DFT results

tetragonal TaMnNi2 (I4/mmm)
functional: PBE
formation energy: -0.20 eV per atom

orthorhombic Fr9Mn2O2F9 (Cmcm)
functional: r2SCAN+U
formation energy: -2.60 eV per atom

SrNi2Ge2 (I4/mmm)
functional: r2SCAN
formation energy: -0.52 eV per atom

monoclinic CsAsS2 (P2_1/c)
functional: r2SCAN
formation energy: -0.78 eV per atom

orthorhombic barium hexafluorohafnate (Cmme)
functional: r2SCAN
formation energy: -4.18 eV per atom

monoclinic Pd2PtS6 (P2_1/c)
functional: r2SCAN+rVV10
formation energy: -0.35 eV per atom

defect chalcopyrite mercury thiogallate
functional: r2SCAN
formation energy: -0.68 eV per atom

orthorhombic Cs2KAgTe (Cmc2_1)
functional: PBE
formation energy: -0.53 eV per atom